cobalt monosilicide [P213], I_i diffusion, I kicks out a host Si in its rest configuration, highest-energy saddle point for 3D diffusion, 4×Co and 2×Si around I, displaced host Co and Si by r2SCAN (remark: rough, from a coarse k-mesh) => V_rel 38.2 Å³
loss of one Cl atom from adsorbed RhCl(PF3) to the Rh(100) surface, leaving Rh(PF3)* and Cl* by RPBE//rev-vdW-DF2 (remark: this method puts whole depositions too far uphill; a ligand is bound by another atom than usual) => energy change of the surface reaction, each species adsorbed on its own 0.15 eV
ruthenium monosilicide [Pm-3m], vacancy-assisted hafnium migration, substituting for Ru, as a complex with a vacant Ru site by PBEsol on r²SCAN geometries (remark: not checked against measurements; may not be converged with the cell's size) => Eb(solute–vacancy), with Eb > 0 for attraction 0.27 eV
β-phase Si3N4(0001), clean and reconstructed, one impact of a neutral 5 eV Cl atom, normal impact, 0.1 Å off the highest Si site, straight-line path 0.10 Å from an Si 0.6 Å beneath the top and 1.66 Å from an N at the top, slab temperature 0 K by r²SCAN molecular dynamics (remark: one trajectory, not a mean) => largest depth attained by Cl along the inward normal from the uppermost host atom (negative above it) -1.08 Å, minimum over time of the distance from the projectile to the nearest N atom 2.18 Å, minimum over time of the distance from the projectile to the nearest Si atom 1.66 Å, largest recoil energy imparted to any one silicon atom of the target 2.25 eV, largest recoil energy imparted to any one nitrogen atom of the target 0.90 eV
indium antimonide [F-43m], (111)[-1-12] shear loading, all other σij = 0 by HSE06 on r²SCAN geometries (remark: on a coarse k-mesh that may miss the band edges) => band-gap energy at the highest point of the r2SCAN stress–strain curve 0.00 eV
hydroxylated (-111) surface of monoclinic HfO2 with 2.3 terminal OH/nm² and 2.3 bridging OH/nm², band of the antisymmetric Hf-O stretch of O bonded to four Hf (mixed with the symmetric Hf-O stretch of OH bonded to two Hf; Hf-O stretch of O bonded to C and Hf; one mode per cell) at the reacting site after the step O-H* + Hf(OMe)4 → O-Hf(OMe)3* + MeOH, cell area 1.3 nm² by rev-vdW-DF2 (remark: not checked against measurements; the product may have lower forms; less sure, as it couples to atoms that were held) => infrared intensity per cell for polarization perpendicular to the surface 27 km/mol
a-InGaZnO4 obtained at a quenching rate of 3 K ps⁻¹, In atom (bonded to 4 O and 1 H; to 5 O without the defect; 1.94 Å from the defect) at interstitial H (charge -1; as H on metal; nearest metals Ga at 1.8 Å, In at 1.9 Å, Ga at 2.6 Å, In at 2.8 Å and Zn at 3.5 Å) by r2SCAN (remark: such values missed their lab check, which had only other elements; a learned potential made the glass; usually not the lowest form at this charge; includes a lasting rearrangement of the glass) => QCC C_Q for In-115 218 MHz, EFG asymmetry parameter η 0.76
TiO2(101) (anatase, clean surface), N atom (in C2H6N; bonded to 2 C, and to Ti of the surface; one of 2 alike) of the adsorbed product of the step Hf(NMe2)3* → Hf(NMe2)2* + NMe2* (earlier: Hf(NMe2)4 dissociates at its bond to NMe2), coverage = 0.86/nm2 by PBEsol ΔSCF on r²SCAN+rVV10 geometries (remark: not checked against measurements; the product may have lower forms) => N 1s BE shift from N attached to 2 C and one Hf in TDMAHf vapor 0.27 eV
reaction Al(CH3CH(CH2)CH3)(acac)* → Al(acac)* + CH3CH(CH2)CH3* on Al-terminated Ni2Al3(10-11), acac: acetylacetonate by harmonic transition-state theory on RPBE//rev-vdW-DF2 => log10 k_fwd (s⁻¹) at 200 °C 0.2, log10 k_fwd (s⁻¹) at 300 °C 2.5, log10 k_fwd (s⁻¹) at 400 °C 4.1, log10 of the backward rate constant in site⁻¹ s⁻¹ at 300 °C and unit coverages 3.5
Pd(111) (clean surface), surface Pd atom (bonded to 9 Pd, and to O of the adsorbate; level with the adsorbate-free surface's top heavy atom) beside intact adsorbed acetylacetone (enol), coverage = 0.95/nm2 by PBEsol ΔSCF on r²SCAN+rVV10 geometries (remark: its lab check passed, but had no case like this) => Pd 3d5/2 binding energy (referenced to the Fermi level, calibrated to one measured line) 335.08 eV, Pd 3d5/2 BE shift from the substrate signal 0.00 eV
a-In–Ga–Zn–O with cation ratio In:Ga:Zn = 2:1:3, O atom (bonded to 1 Ga and 2 Zn; 3.58 Å from the defect) at interstitial H (charge -1; as H on metal; nearest metals Zn at 1.5 Å, Zn at 1.8 Å, Zn at 1.9 Å, Zn at 2.9 Å and Zn at 3.4 Å) by HSE06 on r²SCAN geometries (remark: such values missed their lab check; a learned potential made the glass; usually not the lowest form at this charge; includes a lasting rearrangement of the glass) => oxygen-17 quadrupolar coupling C_Q 4.34 MHz
zinc-blende boron phosphide, Zr_B defect by DD-RSH-CAM (remark: unreliable, as a larger cell changes the relaxation energy greatly; this method missed its lab check on levels) => structural relaxation energy after a defect of charge 0 captures a hole 0.55 eV
amorphous Na2Si2O5, reaction Si-O + HF → Si-F + H-O of one molecule with one Si-O bond, at one 1.58 Å bond picked for a low product, with the attacked Si bonded to 4 O, and the leaving O to 1 Si and 3 Na at angles of 98°, 104° and 114° to the bond by r²SCAN+rVV10 (remark: this method missed its lab check on reaction energies; a learned potential made the glass; other bonds change too; the search is unsure in glasses with a metal; the molecule splits at another bond first; the attacked bond doesn't fully break) => reaction Gibbs energy at 25 °C and 1 bar partial pressure of each gas -0.94 eV, reaction Gibbs energy at 400 °C and 1 bar partial pressure of each gas -0.35 eV, reaction Gibbs energy at 900 °C and 1 bar partial pressure of each gas 0.42 eV
a free-standing (110) film of 4 cation layers cut from rutile (P42/mnm) GeO2, 2×1 cell, with 2 HF taken up on each face per 36 Å² cell by r²SCAN on r²SCAN+rVV10 geometries (remark: not checked against measurements; sensitive to the arrangement of H) => magnitude of the vacuum potential step across the slab 0.00 eV
polar orthorhombic ZrO2 (space group 29) with cation-site Zn at 3.12% and compensating O vacancies on 1.56% of the O sublattice, (001) layer biaxially strained by +2%, one Zr31ZnO63 quasirandom cell, no configurational averaging by r²SCAN+rVV10 => unit-cell volume per cation site 34.88 Å³, mean polar shift of the anions from ideal fluorite positions 0.244 Å, average in-plane stress (positive = tensile, negative = compressive) 7.5 GPa
cubic indium oxide, Re_In defect, on In bonded to 6 O at 2.19 Å on average, magnetization 0 μB per cell at charge +4 and 1 μB per cell at charge +3 by HISS (remark: such values missed their lab check) => 0 K emission peak width (FWHM) for capture of a CBM electron by the +4 charge state 0.50 eV
indium gallium oxide (amorphous, 3 In per 1 Ga), Ga atom (bonded to 4 O at 1.81 to 1.86 Å) (the 3rd highest in coupling of 3 such), no defects, quench #7 by LAK on r²SCAN geometries (remark: such values missed their lab check; a learned potential made the glass) => ⁷¹Ga quadrupole coupling C_Q (eQV_zz/h) -11.8 MHz
Ge(100)-2×1 surface saturated with H–Ge–Ge–OH dimers, all oriented the same way within a row, surface Ge atom (bonded to O and 2 Ge, and to F of the adsorbate; 1.5 Å below the adsorbate-free surface's top heavy atom) beside reacted NF3 (split into F2N (on Ge) and F (on Ge)), coverage = 0.78/nm2 by HSE06 ΔSCF on r²SCAN+rVV10 geometries (remark: a 3p hole stands in for the 3d one; other products may be lower) => Ge 3d5/2 BE (vs. E_vac of the adsorbate-free surface, one-point calibration to experiment) 35.10 eV, Ge 3d5/2 BE shift from the substrate signal 1.15 eV
fragmentation of adsorbed SiH2Cl2 into adsorbed SiHCl2 and one hydrogen adatom on the Si-terminated (111) face of C54 TiSi2 precovered with fluorine at an areal density of 15.4 atoms/nm², surface cell area 1.36 nm² by r²SCAN+rVV10//rev-vdW-DF2 (remark: the same calculation in rev-vdW-DF2 missed its lab check on clean surfaces' barriers; the surface itself rearranges; the layer rearranges into a lower form than its reference; the layer has a lower arrangement that the search missed; counts from the reactant's rearranged layer; may include a further rebuilding of the surface) => reaction barrier measured from the adsorbed reactant 1.41 eV
bare (100) face of Cu, recoil ejection of Cu from the surface, single trajectory, 6.872 eV given to the Cu atom on top of the slab (8 Cu-Cu bonds to the surface), directed 25° off the outward normal along a random unobstructed azimuth, 1.01 nm² lateral cell, 0 K by r²SCAN molecular dynamics (remark: may be off, as the trajectory didn't conserve energy well) => instantaneous Ek of Cu in the surface-normal direction at 12.98 fs 5.24 eV, instantaneous Ek of Cu in the surface-normal direction at 25.57 fs 4.63 eV, instantaneous Ek of Cu in the surface-normal direction at 38.93 fs 3.99 eV, instantaneous Ek of Cu in the surface-normal direction at 55.57 fs 3.18 eV, instantaneous Ek of Cu in the surface-normal direction at 73.52 fs 2.39 eV, instantaneous Ek of Cu in the surface-normal direction at 92.99 fs 1.70 eV
MgO [Fm-3m], F on O's site next to N on O's site, charge +1, spin 1/2, about C2 symmetry, nucleus: Mg with 5 O at 2.05 to 2.11 Å and 1 N at 2.17 Å, 2.17 Å from the atom with the most spin, mean of 2 alike by DD-PBE0 on HSE06 geometries => ²⁵Mg quadrupolar coupling constant CQ 2.36 MHz, ∫(ρ↑ − ρ↓) dV over the atom's Voronoi cell 0.035 electrons
bare p(2×2)-reconstructed Si0.5Ge0.5(100) with buckled dimers, etch step CH3Cl(g) → CH3 (on 1 Ge) + Cl (on 1 Si) (CH3Cl breaking its C-Cl bond), 1.22 nm² surface cell by transition-state theory on rev-vdW-DF2//r²SCAN+rVV10 (remark: not checked against measurements; one random arrangement of the alloy) => log10 of the forward rate per vacant site (s⁻¹) from the gas at a reactant partial pressure of 1 Torr and 600 °C 4.4, log₁₀ of the surface reaction rate constant k (s⁻¹) from the adsorbed state at 25 °C 9.7, log₁₀ of the surface reaction rate constant k (s⁻¹) from the adsorbed state at 250 °C 10.9, log₁₀ of the surface reaction rate constant k (s⁻¹) from the adsorbed state at 600 °C 11.6
w-aluminum nitride, Ga_Al-S_N pair, minimum-energy configuration at every charge state by HSE06 (remark: not checked against measurements) => (+1/0) charge transition level above the VBM at -1.5% hydrostatic volume change 5.219 eV, (+1/0) charge transition level above the VBM at +1.5% hydrostatic volume change 5.113 eV, (+1/0) charge transition level above the VBM at -2% biaxial strain in the (001) plane 5.348 eV, (+1/0) charge transition level above the VBM at +2% biaxial strain in the (001) plane 4.947 eV, Fermi level above EV at which the stable charge state changes between +1 and 0, for the lowest-energy defect orientation at -1% strain under uniaxial stress along [100] 5.206 eV, Fermi level above EV at which the stable charge state changes between +1 and 0, for the lowest-energy defect orientation at +1% strain under uniaxial stress along [100] 5.126 eV
amorphous InGaZnO4 with an amorphous Al2O3 overlayer, Al atom (bonded to 3 O at 1.78 to 1.79 Å and 2 F at 1.88 to 1.92 Å; bonded to the added F; 3.6 Å into the amorphous Al2O3 from the interface) at an O vacancy with added 2 F (charge 0; 2.3 Å into the amorphous Al2O3 from the interface) in a stack by PBEsol ΔSCF on HSE06 geometries (remark: atoms' shifts narrowly missed their lab check; one small model of the interface; the frozen core made Al's shifts 12% off in test molecules) => Al 2p core-level shift (CLS) referenced to the same atom in the defect-free cell 0.94 eV, Al 2p chemical shift due to initial-state effects, relative to the same atom in the defect-free system 0.82 eV, final-state term of ΔEB(Al 2p) relative to the same atom in the defect-free model 0.12 eV
titanium monosilicide [Pnma], vacancy-assisted osmium migration, replacing titanium, paired with a titanium vacancy, with b < c < a by optB86b-vdW on r²SCAN geometries (remark: not checked against measurements) => Eb(solute–vacancy), with Eb > 0 for attraction 0.52 eV
single Bi adatom at a close-packed step of Ta(110) by transition-state theory on r²SCAN+rVV10 with PBEsol's prefactor (remark: this method missed its lab check on barriers; the program warned about an electronic state; the slab's magnetism may be an artefact) => per-path rate constant for adatom hopping on the terrace at 25 °C 1.2e+07 s⁻¹, per-path rate constant for adatom hopping on the terrace at 100 °C 1.2e+08 s⁻¹, per-path rate constant for adatom hopping on the terrace at 250 °C 1.7e+09 s⁻¹, per-path rate constant for adatom hopping on the terrace at 400 °C 7.2e+09 s⁻¹
a regular Si atom (as a self-trapping site) near the interface of SiO2 on Si(001) (model 3), 4.1 Å into the amorphous SiO2 from interface 2, at a site bonded to 4 O, Fermi level at the VBM of Si by r2SCAN (remark: one site in one model; not checked against measurements) => energy to form charge state 0 from the neutral as-built site 0.00 eV
indium zinc oxide (amorphous, 1 In per 2 Zn), Zn atom (bonded to 6 O; to 4 O without the defect; 2.53 Å from the defect) at interstitial H (charge +1; as a hydroxyl; nearest metals Zn at 2.3 Å, Zn at 2.4 Å, In at 2.5 Å, Zn at 2.5 Å and Zn at 2.6 Å) by r2SCAN (remark: such values missed their lab check; a learned potential made the glass) => ⁶⁷Zn NMR quadrupolar coupling parameter C_Q -16.2 MHz, EFG asymmetry parameter η 0.47
CoAl [Pm-3m], in shear on (110) along [001], other stresses relaxed by PBEsol => shear stress (true) at 21% applied shear strain 21.9 GPa, shear stress (true) at 24.5% applied shear strain 22.7 GPa, shear stress (true) at 28% applied shear strain 22.8 GPa, shear stress (true) at 31.5% applied shear strain 22.3 GPa, shear stress (true) at 35% applied shear strain 21.3 GPa
Co(0001) (clean surface), O atom (bonded to S) of intact adsorbed MeSO3H, coverage = 1.19/nm2 by r²SCAN+rVV10 (remark: at best metastable, as a reacted form is lower) => d(O–S) 1.42 Å, height above the topmost non-hydrogen atom of the adsorbate-free surface 4.6 Å
amorphous In-Zn oxide (In:Zn = 1:3), O atom (of a hydroxyl; neighbours Zn at 1.91 Å (which has 4 O), In at 2.16 Å (5 O), In at 2.17 Å (6 O); H at 1.073 Å; 1.07 Å from the defect) at interstitial H (charge +1; as a hydroxyl; nearest metals Zn at 2.4 Å, Zn at 2.5 Å, In at 2.6 Å, In at 2.7 Å and In at 2.7 Å) by HSE06 on r²SCAN geometries (remark: such values missed their lab check; a learned potential made the glass) => oxygen-17 quadrupolar coupling C_Q 2.17 MHz, EFG asymmetry parameter η 0.17
ZnF2(110) slab, ligand transfer F* + SnCl4 → Cl* + SnFCl3, which hands Cl to a top Zn atom (originally bonded to 5 F), 1.65 nm² surface cell by rev-vdW-DF2//r²SCAN+rVV10 (remark: r2SCAN+rVV10 missed its lab check on barriers; a higher saddle may lie on the way; the product has a lower form) => overall activation energy with desorption included, taken as the largest climb from any state to a later one 1.80 eV